DFT results

We ran one-shot HSE06 on r2SCAN+rVV10 orbitals and geometries on a free-standing (111) slab of polar orthorhombic (Pca21) ZrO₂ with 5 cation layers (polar axis c, 1×2 cell, with 3 × (OH⁻ added on the positive face and H⁺ added on the negative face) per 92 Å² cell) (remark: this method missed its lab check; sensitive to the arrangement of H; the k-mesh can miss a band edge) and found that its E_vac − E_VBM(bulk) at the positive polar surface is 7.30 eV and its ionization energy (IE) from the bulk VBM at the face with negative polarization charge is 6.64 eV.
When an m-HfO₂ (100) slab in vacuum (P21/c, 6 cation layers) (with 1 H2O taken up on each face per 27 Å² cell) is calculated with HSE06 on r2SCAN+rVV10 geometries (remark: not checked against measurements; sensitive to the arrangement of H; the k-mesh can miss a band edge), the mean ionization potential (IP) of the top and bottom surfaces is 7.75 eV, the mean electron affinity of the two faces is 1.94 eV and the theoretical electronic band gap (counting any surface states) is 5.80 eV.
We ran one-shot HSE06 on r2SCAN+rVV10 orbitals and geometries on a free-standing (110) slab of polar orthorhombic (Pca21) Hf₀.₅Zr₀.₅O₂ with 7 cation layers (polar axis c, Hf and Zr in alternate planes, bare) (remark: this method missed its lab check; the k-mesh can miss a band edge) and found that its bulk-referenced IP of the surface with the higher vacuum energy is 7.04 eV and its E_vac − E_VBM(bulk) on the side with the lower vacuum level is 6.90 eV.